First-principles data

crystal & space group & functional & ρ$_0$ × λ (∥ c) [10⁻¹⁶ Ω m²] \\
\hline
tetragonal Y$_2$Sb & P4/nmm & r2SCAN meta-GGA & 103.4 \\